First-principles data

Compound & System & Theory & O-Ru bond distance [Å] \\
\hline
Ru(0001) surface with a 1/4 ML p(2×2) oxygen adlayer in hcp hollow sites & surface O atom (bonded to 3 Ru; level with the surface's top heavy atom; one of 4 alike) & r2SCAN+rVV10 & 2.00 \\